{"compound": "TiN (100), bare", "system": "tris(methylcyclopentadienyl)yttrium adsorbed, 1.16 nm² cell", "method": "rev-vdW-DF2//r2SCAN+rVV10", "remark": "not checked against measurements", "adsorption energy for molecular (undissociated) adsorption, negative if favourable [eV]": -0.92}